Computed values

crystal  symmetry  system  functional  BEEF-vdW error estimate for E_ads(O) [eV]  BEEF-vdW error estimate for E_ads(N) [eV]  σ_BEEF-vdW(ΔE_ads(N) − ΔE_ads(O)) [eV]
hexagonal ZrOs2  P63/mmc, no. 194  (10-12) facet  the study of adsorption in BEEF-vdW (on RPBE's structures)  0.31  0.35  0.30
Fe3Al8  C2/c  (10-1) surface  the study of adsorption in BEEF-vdW (on RPBE's structures)  0.33  0.28  0.21